crystal & space group & case & theory & density of states N(E) averaged over approximately E$_F$ ± 0.4 eV [states/eV per atom] \\
\hline
BaAg$_2$Bi$_2$ & P$\bar{1}$ & Zn substitutional on Ag (ZnAg) (6-fold site), 1 in 12 & HISS & 0.206 \\